Relaxed structures from a DFT study of N substituting for O at the (011) twin boundary in monoclinic HfO2

They can include metastable forms and reference structures, such as a clean host or a free molecule. Learned potentials proposed many of the starting structures, and made any amorphous part.

A periodic cell (Hf108NO215, charge -1), relaxed in r2SCAN:
324
Lattice="9.3556 -7.3571 0 5.9847 7.3571 0 -0.0218 0.1695 32.8333" pbc="T T T"
O 9.605 -6.746 0.28
O 5.363 0.611 0.279
O 10.477 0.611 0.279
O 5.909 -1.97 1.165
O 11.022 -1.97 1.165
O 6.78 5.387 1.165
Hf 8.977 -5.016 1.527
O 8.287 -2.908 1.506
O 2.991 0.935 1.482
O 8.104 0.935 1.482
O 13.217 0.934 1.482
Hf 4.735 2.341 1.527
Hf 9.848 2.342 1.527
O 4.045 4.45 1.506
O 9.158 4.45 1.506
Hf 4.286 -0.881 1.711
Hf 9.4 -0.881 1.711
Hf 14.513 -0.881 1.711
O 10.709 -4.437 2.367
O 6.467 2.92 2.367
O 11.58 2.92 2.368
O 9.514 -6.744 2.744
O 5.272 0.613 2.744
O 10.385 0.613 2.744
Hf 6.742 -2.799 3.021
Hf 11.856 -2.799 3.021
Hf 7.613 4.559 3.021
O 2.667 -0.873 3.254
O 7.781 -0.873 3.254
O 12.894 -0.873 3.255
O 7.878 -4.659 3.419
Hf 2.025 1.16 3.409
Hf 7.139 1.16 3.409
Hf 12.252 1.16 3.41
O 3.636 2.699 3.419
O 8.749 2.699 3.419
O 4.966 -1.914 3.524
O 10.079 -1.914 3.525
O 5.837 5.443 3.525
O 10.307 -5.434 4.968
O 7.377 -2.742 5.046
O 12.49 -2.742 5.047
O 6.065 1.923 4.968
O 11.178 1.923 4.968
O 8.248 4.616 5.047
Hf 3.864 -1.247 5.12
Hf 8.978 -1.247 5.12
Hf 14.091 -1.247 5.121
O 3.198 0.789 5.205
O 8.312 0.79 5.206
O 13.425 0.79 5.206
Hf 8.518 -4.607 5.48
Hf 4.276 2.75 5.48
Hf 9.39 2.75 5.481
O 5.607 -0.657 6.022
O 10.719 -0.657 6.022
O 6.478 6.7 6.022
O 4.55 -3.013 6.087
O 9.663 -3.013 6.088
O 5.421 4.344 6.088
Hf 1.63 0.915 6.723
Hf 6.743 0.916 6.724
Hf 11.857 0.916 6.725
O 6.952 -4.501 6.968
Hf 6.317 -2.456 6.99
Hf 11.429 -2.456 6.991
O 2.709 2.855 6.967
O 7.823 2.856 6.968
Hf 7.187 4.901 6.991
O 2.769 -0.975 7.089
O 7.883 -0.974 7.09
O 12.995 -0.975 7.09
O 9.223 -5.556 7.275
O 4.98 1.801 7.275
O 10.095 1.802 7.276
O 5.178 -1.816 8.555
O 10.291 -1.813 8.557
O 6.047 5.544 8.555
O 2.276 0.954 8.74
O 7.391 0.954 8.739
O 12.504 0.956 8.741
Hf 8.087 -4.915 8.863
O 7.449 -2.87 8.866
O 12.557 -2.872 8.866
Hf 3.842 2.441 8.863
Hf 8.957 2.442 8.864
O 8.317 4.486 8.867
Hf 3.416 -0.93 9.123
Hf 8.531 -0.928 9.125
Hf 13.641 -0.931 9.127
O 9.853 -4.359 9.746
O 5.611 2.994 9.743
O 10.724 3 9.748
O 8.794 -6.716 9.812
O 4.554 0.641 9.81
O 9.668 0.643 9.812
Hf 5.887 -2.762 10.369
Hf 10.999 -2.764 10.373
Hf 6.748 4.594 10.369
O 1.848 -0.807 10.625
O 6.962 -0.804 10.631
O 12.072 -0.802 10.634
Hf 1.178 1.23 10.735
Hf 6.294 1.231 10.734
Hf 11.408 1.235 10.737
O 7.025 -4.63 10.786
O 2.782 2.722 10.785
O 7.894 2.719 10.785
O 4.097 -1.935 10.863
O 9.207 -1.936 10.864
O 4.952 5.408 10.856
O 9.433 -5.444 12.305
O 5.188 1.896 12.309
O 10.305 1.9 12.31
O 6.524 -2.713 12.416
O 11.633 -2.719 12.415
Hf 3.02 -1.174 12.433
Hf 8.141 -1.173 12.443
Hf 13.244 -1.166 12.448
O 7.399 4.634 12.408
O 2.374 0.859 12.576
O 7.489 0.858 12.584
O 12.606 0.867 12.582
Hf 7.662 -4.559 12.828
Hf 3.412 2.787 12.828
Hf 8.533 2.784 12.828
O 5.778 6.731 13.024
O 4.885 -0.629 13.096
O 10.007 -0.622 13.087
O 4.568 4.419 13.447
O 8.816 -2.927 13.464
O 9.682 4.422 13.461
Hf 0.742 0.855 14.123
Hf 5.869 0.867 14.14
Hf 10.994 0.861 14.146
O 6.105 -4.459 14.33
O 11.223 -4.457 14.337
Hf 5.419 -2.35 14.329
Hf 10.548 -2.338 14.339
O 2.059 -0.954 14.341
O 6.979 2.889 14.329
Hf 6.286 5.004 14.31
O 7.169 -0.952 14.361
O 12.289 -0.947 14.367
O 8.485 -5.391 14.667
O 4.236 1.948 14.668
O 9.363 1.965 14.673
O 5.664 6.742 15.449
O 9.91 -0.59 15.546
O 4.799 -0.619 15.564
Hf 7.349 -4.627 16.111
O 6.573 -2.7 16.125
O 11.696 -2.693 16.131
Hf 3.095 2.725 16.115
Hf 8.22 2.738 16.111
O 7.438 4.664 16.108
Hf 2.911 -1.052 16.172
Hf 8.047 -1.052 16.195
O 1.883 0.926 16.197
O 7.02 0.941 16.196
O 12.144 0.947 16.22
O 3.954 -2.916 16.322
O 9.082 -2.897 16.304
Hf 13.207 -1.072 16.26
O 4.842 4.42 16.295
O 8.517 -5.354 17.585
O 4.254 1.913 17.578
O 9.373 1.938 17.582
Hf 5.322 -2.55 17.857
Hf 10.441 -2.569 17.865
O 1.799 -1.07 17.944
O 6.856 -1.041 17.943
Hf 6.194 4.824 17.869
O 6.093 -4.516 18.002
O 11.235 -4.508 17.983
O 11.907 -1.046 17.96
O 6.983 2.808 18.001
Hf 0.7 0.789 18.11
Hf 5.888 0.863 18.103
Hf 10.992 0.857 18.101
N 14.544 -0.727 18.187
O 4.385 -0.727 18.334
O 9.44 -0.722 18.277
O 8.866 -3.097 19.103
O 4.644 4.209 19.114
O 9.746 4.244 19.098
Hf 7.645 -4.668 19.445
Hf 3.392 2.675 19.441
Hf 8.518 2.683 19.446
Hf 13.201 -1.259 19.699
O 2.273 0.776 19.666
O 7.407 0.786 19.672
O 12.512 0.805 19.663
Hf 2.929 -1.263 19.762
Hf 8.036 -1.261 19.757
O 6.483 -2.706 19.875
O 11.6 -2.728 19.866
O 7.362 4.643 19.878
O 9.262 -5.846 19.973
O 5.027 1.496 19.97
O 10.133 1.494 19.969
O 4.226 -1.609 21.3
O 9.339 -1.6 21.289
O 5.096 5.755 21.294
O 6.978 -4.672 21.473
Hf 1.161 1.226 21.541
Hf 6.272 1.225 21.544
Hf 11.393 1.221 21.54
O 2.739 2.671 21.471
O 7.846 2.678 21.471
O 1.839 -0.791 21.669
O 6.95 -0.79 21.666
O 12.058 -0.782 21.672
Hf 5.84 -2.748 21.874
Hf 10.967 -2.736 21.854
Hf 6.704 4.613 21.87
O 9.716 -4.29 22.271
O 5.467 3.058 22.279
O 10.579 3.061 22.271
O 8.883 -6.666 22.684
O 4.64 0.684 22.688
O 9.752 0.689 22.683
Hf 3.407 -0.86 23.113
Hf 8.525 -0.858 23.109
Hf 13.63 -0.855 23.099
O 7.412 -2.817 23.341
O 12.525 -2.82 23.335
O 8.279 4.537 23.339
Hf 8.085 -4.841 23.41
Hf 3.833 2.511 23.412
Hf 8.95 2.512 23.41
O 2.275 1.051 23.536
O 7.39 1.053 23.536
O 12.506 1.061 23.534
O 5.041 -1.97 23.706
O 10.157 -1.964 23.699
O 5.911 5.393 23.703
O 9.327 -5.235 24.977
O 5.082 2.12 24.977
O 10.196 2.122 24.976
O 2.741 -0.901 25.148
O 7.855 -0.899 25.147
O 12.966 -0.898 25.143
Hf 6.294 -2.355 25.245
Hf 11.405 -2.354 25.238
Hf 7.161 5.001 25.241
O 6.959 -4.38 25.342
O 2.715 2.976 25.34
O 7.828 2.975 25.341
Hf 11.838 1.018 25.548
Hf 1.609 1.017 25.552
Hf 6.722 1.018 25.551
O 5.492 -0.531 25.996
O 10.606 -0.529 25.994
O 6.363 6.826 25.996
O 4.663 -2.904 26.402
O 9.776 -2.903 26.398
O 5.533 4.453 26.399
Hf 8.534 -4.452 26.792
Hf 4.291 2.905 26.791
Hf 9.405 2.905 26.791
O 3.175 0.946 27.016
O 8.289 0.946 27.016
O 13.402 0.946 27.015
Hf 3.851 -1.071 27.113
Hf 8.967 -1.069 27.112
Hf 14.077 -1.07 27.111
O 7.395 -2.525 27.21
O 12.507 -2.526 27.208
O 8.265 4.831 27.209
O 10.146 -5.594 27.384
O 5.903 1.764 27.384
O 11.017 1.764 27.383
O 5.089 -1.357 28.709
O 10.203 -1.358 28.708
O 5.959 5.999 28.707
O 7.891 -4.493 28.804
O 3.648 2.864 28.804
O 8.762 2.864 28.804
Hf 2.092 1.422 28.902
Hf 7.205 1.422 28.902
Hf 12.318 1.422 28.901
O 2.717 -0.63 29.013
O 7.831 -0.63 29.013
O 12.944 -0.63 29.012
Hf 6.721 -2.523 29.216
Hf 11.835 -2.524 29.215
Hf 7.592 4.834 29.215
O 5.505 -4.091 29.577
O 10.618 -4.091 29.577
O 6.376 3.266 29.578
O 0.642 0.883 30.354
O 5.756 0.883 30.354
O 10.869 0.883 30.353
Hf 4.244 -0.7 30.567
Hf 9.358 -0.7 30.567
Hf 14.471 -0.7 30.566
O 8.268 -2.679 30.673
O 3.265 1.201 30.729
O 8.378 1.201 30.729
O 13.491 1.201 30.728
O 4.026 4.678 30.673
O 9.139 4.678 30.673
Hf 9.045 -4.646 30.805
Hf 4.803 2.712 30.805
Hf 9.916 2.712 30.805
O 5.874 -1.767 31.088
O 10.987 -1.767 31.088
O 6.745 5.59 31.088
O 10.438 -4.276 32.33
O 6.196 3.082 32.33
O 11.31 3.081 32.33
O 3.11 -0.784 32.465
O 8.224 -0.784 32.465
O 13.337 -0.784 32.465
Hf 2.102 1.217 32.492
Hf 7.216 1.217 32.492
Hf 12.329 1.216 32.492
O 7.82 -4.501 32.555
Hf 7.014 -2.581 32.561
Hf 12.127 -2.581 32.561
O 3.578 2.857 32.555
O 8.691 2.857 32.555
Hf 7.885 4.776 32.561

A periodic cell (Hf108NO215, charge -1), relaxed in r2SCAN:
324
Lattice="9.3556 -7.3571 0 5.9847 7.3571 0 -0.0218 0.1695 32.8333" pbc="T T T"
O 4.815 -2.235 0.345
O 9.928 -2.235 0.345
O 5.686 5.122 0.345
Hf 7.882 -5.282 0.709
O 7.192 -3.173 0.688
O 12.306 -3.173 0.688
O 1.896 0.67 0.662
O 7.009 0.67 0.662
O 12.122 0.67 0.662
Hf 3.64 2.075 0.708
Hf 8.753 2.075 0.709
O 8.063 4.184 0.688
Hf 3.192 -1.146 0.891
Hf 8.305 -1.146 0.891
Hf 13.418 -1.146 0.891
O 9.613 -4.702 1.549
O 5.371 2.655 1.549
O 10.484 2.655 1.549
O 4.176 0.348 1.925
O 9.289 0.348 1.926
O 14.403 0.348 1.925
Hf 5.646 -3.064 2.202
Hf 10.759 -3.064 2.201
Hf 6.517 4.294 2.202
O 1.571 -1.138 2.435
O 6.685 -1.138 2.435
O 11.798 -1.138 2.435
O 6.782 -4.923 2.599
Hf 0.93 0.895 2.589
Hf 6.043 0.895 2.589
Hf 11.156 0.895 2.589
O 2.54 2.433 2.6
O 7.653 2.433 2.6
O 3.869 -2.178 2.705
O 8.983 -2.179 2.705
O 4.741 5.179 2.705
O 9.21 -5.699 4.147
O 4.967 1.658 4.148
O 10.08 1.658 4.148
O 6.278 -3.006 4.227
O 11.392 -3.006 4.227
O 7.15 4.351 4.227
Hf 2.766 -1.512 4.299
Hf 7.88 -1.512 4.299
Hf 12.993 -1.512 4.299
O 2.1 0.524 4.386
O 7.214 0.525 4.386
O 12.327 0.525 4.386
Hf 7.421 -4.872 4.66
Hf 3.178 2.485 4.66
Hf 8.292 2.485 4.66
O 4.507 -0.922 5.203
O 9.621 -0.921 5.203
O 5.378 6.436 5.203
O 8.565 -3.278 5.267
O 4.323 4.079 5.266
O 9.437 4.079 5.267
Hf 0.531 0.651 5.902
Hf 5.644 0.651 5.903
Hf 10.757 0.651 5.903
O 10.966 -4.766 6.147
O 6.724 2.591 6.147
O 11.838 2.592 6.147
Hf 5.217 -2.721 6.17
Hf 10.33 -2.721 6.17
Hf 6.087 4.636 6.171
O 1.67 -1.24 6.27
O 6.783 -1.24 6.27
O 11.897 -1.239 6.269
O 8.124 -5.819 6.454
O 3.882 1.538 6.455
O 8.996 1.539 6.456
O 4.075 -2.081 7.736
O 9.189 -2.079 7.735
O 4.947 5.275 7.735
O 1.176 0.69 7.918
O 6.291 0.689 7.919
O 11.402 0.691 7.918
Hf 6.985 -5.18 8.04
O 6.346 -3.135 8.048
O 11.459 -3.135 8.046
Hf 2.743 2.177 8.042
Hf 7.855 2.177 8.042
O 7.218 4.22 8.048
Hf 2.315 -1.194 8.304
Hf 7.428 -1.193 8.305
Hf 12.542 -1.193 8.302
O 8.749 -4.622 8.925
O 4.509 2.733 8.925
O 9.62 2.735 8.929
O 3.453 0.377 8.987
O 8.567 0.378 8.989
O 13.68 0.377 8.983
Hf 4.781 -3.027 9.549
Hf 9.896 -3.027 9.549
Hf 5.654 4.328 9.552
O 5.859 -1.068 9.811
O 10.973 -1.067 9.807
O 6.728 6.284 9.805
Hf 9.433 -6.391 9.91
Hf 5.191 0.968 9.916
Hf 10.304 0.968 9.914
O 11.032 -4.9 9.961
O 2.993 -2.197 10.044
O 8.107 -2.197 10.045
O 13.218 -2.201 10.041
O 6.793 2.455 9.967
O 11.904 2.456 9.963
O 8.316 -5.729 11.476
O 4.088 1.635 11.483
O 9.196 1.629 11.488
O 5.419 -2.982 11.592
O 10.537 -2.974 11.589
Hf 1.914 -1.441 11.619
Hf 7.032 -1.44 11.622
Hf 12.147 -1.441 11.618
O 6.293 4.373 11.595
O 1.267 0.588 11.75
O 6.385 0.594 11.768
O 11.496 0.592 11.765
Hf 6.553 -4.832 12.004
Hf 2.306 2.526 12.006
Hf 7.422 2.524 12.01
O 3.782 -0.895 12.275
O 8.895 -0.898 12.281
O 14.015 -0.899 12.267
O 7.705 -3.201 12.639
O 3.466 4.155 12.638
O 8.579 4.153 12.641
Hf 9.009 -6.751 13.313
Hf 4.762 0.605 13.321
Hf 9.88 0.595 13.317
O 10.088 -4.726 13.474
Hf 4.314 -2.619 13.511
Hf 9.431 -2.634 13.52
O 6.066 -1.223 13.537
O 11.179 -1.223 13.539
O 5.876 2.633 13.522
O 10.99 2.632 13.512
Hf 5.177 4.75 13.529
O 6.946 6.141 13.541
O 7.381 -5.657 13.841
O 3.113 1.675 13.813
O 8.262 1.696 13.849
O 3.71 -0.88 14.735
O 8.818 -0.877 14.747
O 13.922 -0.842 14.716
O 5.479 -2.968 15.3
O 10.61 -2.979 15.313
Hf 2.012 2.417 15.309
Hf 7.134 2.465 15.296
Hf 12.246 2.468 15.288
O 6.367 4.401 15.304
Hf 1.834 -1.31 15.371
Hf 6.935 -1.317 15.367
Hf 12.058 -1.321 15.363
O 0.766 0.669 15.359
O 5.949 0.672 15.374
O 11.036 0.683 15.378
O 7.986 -3.182 15.487
O 3.786 4.227 15.459
O 8.859 4.183 15.496
O 7.39 -5.701 16.768
N 3.161 1.674 16.76
O 8.291 1.664 16.763
Hf 4.245 -2.822 17.046
Hf 9.36 -2.823 17.04
Hf 5.114 4.536 17.041
O 5.783 -1.323 17.128
O 10.894 -1.3 17.12
O 6.646 6.055 17.129
O 10.049 -4.798 17.189
O 5.915 2.582 17.185
O 10.997 2.568 17.183
Hf 9.034 -6.755 17.286
Hf 4.754 0.62 17.277
Hf 9.914 0.593 17.283
O 3.282 -1.021 17.506
O 8.403 -0.988 17.5
O 13.506 -0.988 17.481
O 7.766 -3.367 18.257
O 3.557 4.011 18.292
O 8.655 3.977 18.277
Hf 2.366 2.38 18.546
Hf 6.564 -4.937 18.631
Hf 7.438 2.411 18.638
O 11.439 0.523 18.847
Hf 6.947 -1.52 18.938
Hf 12.068 -1.533 18.942
O 1.196 0.512 18.859
O 6.355 0.528 18.879
Hf 7.826 5.824 18.947
O 10.503 -2.958 19.038
O 5.392 -2.977 19.062
O 9.076 1.253 19.149
O 6.274 4.386 19.064
O 8.182 -6.111 19.153
O 3.958 1.217 19.184
O 3.136 -1.88 20.484
O 8.249 -1.882 20.473
O 13.369 -1.866 20.482
Hf 9.447 -6.386 20.723
O 11.004 -4.937 20.665
Hf 5.209 0.957 20.739
Hf 10.309 0.959 20.729
O 6.774 2.426 20.663
O 11.878 2.414 20.654
O 10.983 -1.056 20.845
O 5.865 -1.064 20.856
O 6.741 6.303 20.856
Hf 9.881 -3.021 21.038
Hf 4.757 -3.013 21.058
Hf 5.629 4.35 21.059
O 8.619 -4.557 21.452
O 4.395 2.795 21.469
O 9.502 2.792 21.466
O 3.563 0.418 21.876
O 8.669 0.42 21.861
O 13.787 0.425 21.866
Hf 2.326 -1.121 22.298
Hf 7.445 -1.133 22.291
Hf 12.555 -1.12 22.293
O 6.327 -3.088 22.527
O 11.446 -3.079 22.523
O 7.199 4.273 22.531
Hf 7 -5.113 22.595
Hf 2.749 2.248 22.583
Hf 7.868 2.247 22.599
O 1.192 0.784 22.721
O 6.314 0.786 22.722
O 11.42 0.787 22.718
O 3.958 -2.235 22.891
O 9.077 -2.237 22.88
O 4.832 5.131 22.89
O 8.242 -5.502 24.161
O 3.998 1.855 24.161
O 9.114 1.854 24.162
O 1.659 -1.165 24.335
O 6.771 -1.169 24.329
O 11.885 -1.163 24.332
Hf 5.21 -2.623 24.429
Hf 10.324 -2.621 24.422
Hf 6.081 4.736 24.43
O 10.985 -4.647 24.521
O 6.745 2.709 24.528
O 11.858 2.707 24.528
Hf 0.527 0.752 24.734
Hf 5.635 0.752 24.734
Hf 10.754 0.751 24.736
O 4.409 -0.798 25.181
O 9.52 -0.797 25.174
O 5.281 6.561 25.182
O 8.692 -3.17 25.58
O 4.45 4.187 25.585
O 9.564 4.185 25.587
Hf 7.45 -4.718 25.976
Hf 3.207 2.639 25.971
Hf 8.321 2.637 25.977
O 2.091 0.681 26.2
O 7.203 0.679 26.199
O 12.318 0.68 26.201
Hf 2.767 -1.336 26.297
Hf 7.881 -1.335 26.294
Hf 12.994 -1.336 26.296
O 6.311 -2.792 26.394
O 11.423 -2.792 26.391
O 7.181 4.565 26.394
O 9.061 -5.859 26.569
O 4.817 1.497 26.569
O 9.931 1.493 26.569
O 4.004 -1.62 27.893
O 9.117 -1.621 27.89
O 4.875 5.736 27.893
O 6.805 -4.759 27.988
O 2.563 2.599 27.987
O 7.676 2.597 27.988
Hf 1.006 1.157 28.086
Hf 6.119 1.155 28.085
Hf 11.233 1.156 28.086
O 1.631 -0.896 28.196
O 6.744 -0.896 28.196
O 11.858 -0.897 28.196
Hf 5.634 -2.788 28.399
Hf 10.748 -2.789 28.397
Hf 6.505 4.569 28.399
O 9.531 -4.356 28.76
O 5.29 3 28.761
O 10.402 3.001 28.759
O 8.915 -6.739 29.543
O 4.673 0.618 29.543
O 9.786 0.618 29.543
Hf 8.27 -0.966 29.75
Hf 3.157 -0.966 29.751
Hf 13.383 -0.966 29.751
O 7.18 -2.944 29.856
O 12.293 -2.944 29.856
O 2.18 0.935 29.911
O 7.293 0.934 29.911
O 12.407 0.935 29.911
O 8.051 4.413 29.856
Hf 7.956 -4.91 29.987
Hf 3.714 2.447 29.987
Hf 8.828 2.446 29.987
O 4.785 -2.033 30.27
O 9.899 -2.033 30.269
O 5.656 5.324 30.271
O 9.348 -4.54 31.512
O 5.106 2.817 31.512
O 10.22 2.817 31.512
O 2.02 -1.05 31.648
O 7.133 -1.05 31.648
O 12.246 -1.05 31.648
O 6.729 -4.766 31.735
Hf 5.923 -2.847 31.743
Hf 11.036 -2.847 31.743
Hf 1.009 0.951 31.67
Hf 6.122 0.951 31.67
Hf 11.236 0.951 31.671
O 2.487 2.591 31.735
O 7.6 2.591 31.735
Hf 6.794 4.51 31.743
O 4.249 0.515 32.294
O 9.362 0.516 32.295
O 14.475 0.516 32.294
